Simulation summary

* Rb₃RhH₆ (No. 225), at 1.5 GPa: DFT (LDA) theoretical band gap 2.92 eV
* LaO₂ (No. 225): r2SCAN-L density of states within about 0.2 eV of the Fermi level 1.997 states/eV per atom, mean Fermi velocity 1.520 10⁵ m/s
* ZnIr₂Ge (No. 225): DFT-r2SCAN mean distance to the nearest neighbour 2.619 Å, lattice constant a 6.049 Å, mean distance from the Zn site to its 8 nearest neighbours 2.619 Å
* GaAlSTeSe (No. 1), P1 order with 71% unlike pairs: DFT-HSE06 theoretical band gap 2.96 eV
* TaNbPd4 (Cmmm): DFT (LDA) (remark: doubtful: it includes the strain energy of another functional's geometry) formation energy -0.43 eV/atom
* TiNbSn2As2 (P4mm): DFT-r2SCAN bulk modulus 111 GPa
* CH7P7O4 (Pc), at 1.5 GPa: r2SCAN+D3(BJ) volume 13.0 Å³/atom
* BaSnZrTiO₆ (No. 99): DFT-r2SCAN volume 14.0 Å³/atom